{"compound": "Si→B substitution at the TiC(111)∥4H-SiC(000-1) interface", "system": "0.76×10¹⁴ per cm²", "method": "r2SCAN", "remark": "an idealized interface; this method failed its lab check on Si and Ge", "shift of the electron barrier (doped less clean) [eV]": 0.17}
{"compound": "C on the shared Ge/Si sublattice at the interface of Ti₅Si₃(0001) with Si₀.₅Ge₀.₅(111)", "system": "0.63×10¹⁴ per cm²", "method": "r2SCAN", "remark": "another sort of site lies lower; an idealized interface; this method failed its lab check", "shift of the electron barrier (doped less clean) [eV]": -0.02}
{"compound": "Al in place of Ge at the interface of NiGe(001) on Ge(001)", "system": "1.03×10¹⁴ per cm²", "method": "HSE06", "remark": "the Fermi level reaches a band edge; a coarse k-mesh; this method puts another site lower; an idealized interface; the same calculation in r2SCAN failed its lab check", "shift of the electron barrier (doped less clean) [eV]": -0.01}
{"compound": "NiSi₂(111)/Si(111) interface (type B) with Co substituted for Ni", "system": "0.49×10¹⁴ per cm²", "method": "r2SCAN", "remark": "the Fermi level reaches a band edge; an idealized interface; this method failed its lab check", "shift of the electron barrier (doped less clean) [eV]": 0.02}
{"compound": "(001)-oriented TiSi contact on (111)-oriented silicon, with aluminum substituted for silicon at the interface", "system": "1.95×10¹⁴ per cm²", "method": "r2SCAN", "remark": "a nearly equal site gives another shift; an idealized interface; this method failed its lab check", "shift of the electron barrier (doped less clean) [eV]": 0.39}
{"compound": "(110)-oriented MoSi₂ contact on (001)-oriented silicon, with nitrogen substituted for silicon at the interface", "system": "1.12×10¹⁴ per cm²", "method": "HSE06", "remark": "another sort of site lies lower; a coarse k-mesh; an idealized interface; the same calculation in r2SCAN failed its lab check", "shift of the electron barrier (doped less clean) [eV]": -0.07}
{"compound": "cobalt impurity on the Ti site at the C49 TiSi₂(010)/Si(001) interface", "system": "0.84×10¹⁴ per cm²", "method": "r2SCAN", "remark": "another sort of site lies lower; an idealized interface; this method failed its lab check", "shift of the electron barrier (doped less clean) [eV]": 0.04}
{"compound": "Si→As substitution at the PtSi(001)/Si(001) junction interface", "system": "0.84×10¹⁴ per cm²", "method": "r2SCAN", "remark": "a nearly equal site gives another shift; the Fermi level reaches a band edge; an idealized interface; this method failed its lab check", "shift of the electron barrier (doped less clean) [eV]": -0.15}
{"compound": "Ge_Ga at the interface of Al(001) with As-terminated GaAs(001)", "system": "1.56×10¹⁴ per cm²", "method": "r2SCAN", "remark": "the Fermi level reaches a band edge; an idealized interface; this method failed its lab check on Si and Ge", "shift of the electron barrier (doped less clean) [eV]": -0.43}
{"compound": "Te in place of Si at the interface of MoSi2(110) on Si(111)", "system": "1.95×10¹⁴ per cm²", "method": "r2SCAN", "remark": "a lone dopant may differ; an idealized interface; this method failed its lab check", "shift of the electron barrier (doped less clean) [eV]": -0.11}
{"compound": "In on the shared Ge/Si sublattice at the interface of Ti₅Si₃(0001) with Si₀.₅Ge₀.₅(111)", "system": "1.88×10¹⁴ per cm²", "method": "HSE06", "remark": "another sort of site lies lower; an idealized interface; the same calculation in r2SCAN failed its lab check", "shift of the electron barrier (doped less clean) [eV]": 0.07}
{"compound": "Se in place of Si at the interface of PtSi(001) on Si(001)", "system": "0.84×10¹⁴ per cm²", "method": "HSE06", "remark": "an idealized interface; the same calculation in r2SCAN failed its lab check", "shift of the electron barrier (doped less clean) [eV]": -0.38}
{"compound": "C54-TiSi₂(311)//Si(111) interface, Zr on Ti site", "system": "0.43×10¹⁴ per cm²", "method": "r2SCAN", "remark": "an idealized interface; this method failed its lab check", "shift of the electron barrier (doped less clean) [eV]": 0.00}
{"compound": "(101)-oriented NiGe contact on (111)-oriented germanium, with indium substituted for germanium at the interface", "system": "0.9×10¹⁴ per cm²", "method": "r2SCAN", "remark": "the Fermi level reaches a band edge; an idealized interface; this method failed its lab check", "shift of the electron barrier (doped less clean) [eV]": 0.04}
{"compound": "Ag(110) contact on GaAs(110) with As replaced by S at the interface", "system": "2.2×10¹⁴ per cm²", "method": "r2SCAN", "remark": "a lone dopant may differ; an idealized interface; this method failed its lab check on Si and Ge", "shift of the electron barrier (doped less clean) [eV]": -0.02}
{"compound": "(010)-oriented ScSi contact on (001)-oriented silicon, with tin substituted for silicon at the interface", "system": "1.69×10¹⁴ per cm²", "method": "r2SCAN", "remark": "the Fermi level reaches a band edge; an idealized interface; this method failed its lab check", "shift of the electron barrier (doped less clean) [eV]": 0.00}
{"compound": "Mo dopant on the interfacial Co site of the CoSi₂(001)/Si₀.₅Ge₀.₅(001) contact", "system": "0.81×10¹⁴ per cm²", "method": "r2SCAN", "remark": "an idealized interface; this method failed its lab check", "shift of the electron barrier (doped less clean) [eV]": -0.04}
{"compound": "(0001)-oriented Er₃Si₅ contact on (111)-oriented silicon, with sulfur substituted for silicon at the interface", "system": "1.3×10¹⁴ per cm²", "method": "HSE06", "remark": "a coarse k-mesh; a lone dopant may differ; an idealized interface; the same calculation in r2SCAN failed its lab check", "shift of the electron barrier (doped less clean) [eV]": 0.00}
{"compound": "In in place of Si at the interface of NiSi(100) on Si(111)", "system": "1.3×10¹⁴ per cm²", "method": "HSE06", "remark": "an idealized interface; the same calculation in r2SCAN failed its lab check", "shift of the electron barrier (doped less clean) [eV]": 0.02}
{"compound": "P_Si substitutional defect at the Si(001)/C49-TiSi₂(010) interface", "system": "1.69×10¹⁴ per cm²", "method": "HSE06", "remark": "an idealized interface; the same calculation in r2SCAN failed its lab check", "shift of the electron barrier (doped less clean) [eV]": 0.09}
{"compound": "Si→Ga substitution at the CoSi₂(110)/Si(110) junction interface", "system": "1.59×10¹⁴ per cm²", "method": "HSE06", "remark": "an idealized interface; the same calculation in r2SCAN failed its lab check", "shift of the electron barrier (doped less clean) [eV]": 0.17}
{"compound": "Al in place of Si at the interface of NiSi(212) on Si(001)", "system": "1.69×10¹⁴ per cm²", "method": "r2SCAN", "remark": "a nearly equal site gives another shift; an idealized interface; this method failed its lab check", "shift of the electron barrier (doped less clean) [eV]": 0.05}
{"compound": "Pd(001) contact on GaAs(001) with As replaced by S at the interface", "system": "1.56×10¹⁴ per cm²", "method": "r2SCAN", "remark": "an idealized interface; this method failed its lab check on Si and Ge", "shift of the electron barrier (doped less clean) [eV]": -0.18}
{"compound": "O as an interstitial at the interface of ScSi(010) on Si(001)", "system": "1.69×10¹⁴ per cm²", "method": "HSE06", "remark": "the Fermi level reaches a band edge; an idealized interface; the same calculation in r2SCAN failed its lab check", "shift of the electron barrier (doped less clean) [eV]": 0.05}